First-principles data

At the r2SCAN + a Boltzmann size-effect model level, fluorite-type CoSi2 in Fm-3m (averaged over orientations, single crystal with fully diffuse surfaces) (remark: not checked against measurements; its bulk resistivity comes from a calculation that missed its lab check) shows a resistivity at 295 K for a film thickness of 5 nm of 17.6 μΩ-cm, a resistivity at 295 K for a film thickness of 10 nm of 13.3 μΩ-cm, a resistivity at 295 K for a film thickness of 20 nm of 10.9 μΩ-cm and a resistivity at 295 K for a film thickness of 50 nm of 9.56 μΩ-cm.
According to r2SCAN + a Boltzmann size-effect model, Ta$_3$AlC$_2$ MAX phase (J ∥ [$\bar{1}$2$\bar{1}$0] on (10$\bar{1}$0), single crystal, Fuchs-Sondheimer-type diffuse surfaces with p = 0) (remark: not checked against measurements; its bulk resistivity comes from a calculation that missed its lab check) has a resistivity at 295 K for a film thickness of 5 nm of 81.1 μΩ-cm, a resistivity at 295 K for a film thickness of 10 nm of 55.6 μΩ-cm and a resistivity at 295 K for a film thickness of 20 nm of 40.9 μΩ-cm.
According to r2SCAN + a Boltzmann size-effect model, D022 HfGa$_3$ (J ∥ [1$\bar{1}$1] on (110), single crystal, Fuchs-Sondheimer-type diffuse surfaces with p = 0) (remark: not checked against measurements; its bulk resistivity comes from a calculation that missed its lab check) has a resistivity at 295 K for a film thickness of 5 nm of 23.1 μΩ-cm, a resistivity at 295 K for a film thickness of 10 nm of 17.8 μΩ-cm and a resistivity at 295 K for a film thickness of 20 nm of 14.9 μΩ-cm.
At the r2SCAN + a Boltzmann size-effect model level, TiAl3-type TaNi$_3$ (J ⟂ [1$\bar{1}$0] within the (111) surface plane, single crystal, Fuchs-Sondheimer-type diffuse surfaces with p = 0) (remark: not checked against measurements; its bulk resistivity comes from a calculation that missed its lab check) shows a resistivity at 295 K for a film thickness of 5 nm of 25.7 μΩ-cm, a resistivity at 295 K for a film thickness of 10 nm of 18.6 μΩ-cm and a resistivity at 295 K for a film thickness of 20 nm of 14.7 μΩ-cm.